1. monoclinic Ag₂Fe₂Cl₇ (space group P2₁, No. 4): r2SCAN+U+rVV10 net magnetization 0.09 Bohr magnetons per atom
2. triclinic IrMoSe₄ (space group P1, No. 1): r2SCAN+rVV10 net magnetization 0.00 Bohr magnetons per atom
3. B19 NbPt: r²SCAN net magnetization 0.00 Bohr magnetons per atom
4. tetragonal Sr₅Ge₂As (space group I4/mcm, No. 140): r²SCAN net magnetization 0.00 Bohr magnetons per atom